Computed values

pristine (110) facet of W, ordered monolayer of the sulfonic acid C6H6O3S (R-SO3H → RSO3* + ½ H2, R = phenyl), 4.72 molecules/nm², 2 per cell; rev-vdW-DF2 (remark: this kind of calculation missed its lab check; such changes were mostly too negative); work function shift ΔΦ on coating -3.23 eV
pristine (100) facet of Cu, ordered monolayer of the phosphonic acid C11H25O3P (R-PO(OH)2 → RPO3H* + ½ H2, R = undecyl), 3.94 molecules/nm², 1 per cell; BEEF-vdW on rev-vdW-DF2 geometries (remark: this kind of calculation missed its lab check; such changes were mostly too negative); work function shift ΔΦ on coating -1.14 eV
unmodified HfO2(001) in the monoclinic phase, ordered monolayer of the phosphonic acid C2H7O3P (R-PO(OH)2 → RPO3H* + H*, R = ethyl, H* on a surface anion), 2.53 molecules/nm², 2 per cell; rev-vdW-DF2 (remark: this kind of calculation missed its lab check; such changes were mostly too negative; protons moved, so the layer isn't quite the equation's product; includes a rearrangement of the surface); work function change upon coating (vacuum level shift, no band bending) -2.21 eV